Computed values

When the ligand transfer F* + AlCl2(CH3) → Cl* + AlFCl(CH3), which hands Cl to a top Al atom (originally bonded to 2 O and 2 F) on amorphous Al2O3 with 7.2 F per nm² (1.11 nm² cell) is calculated with r²SCAN+rVV10 (remark: one patch of a glass that a learned potential made; the surface is metastable, as it has a lower form), the chlorine-aluminum distance in the transition-state geometry, for the bond that forms is 2.19 Å, the aluminum-fluorine distance in the transition-state geometry, for the bond that forms is 1.71 Å, the aluminum-chlorine distance in the transition-state geometry, for the bond that breaks is 2.91 Å, the fluorine-aluminum distance in the transition-state geometry, for the bond that breaks is 1.90 Å and the lower limit of the imaginary vibrational frequency at the transition state is 137 cm-1.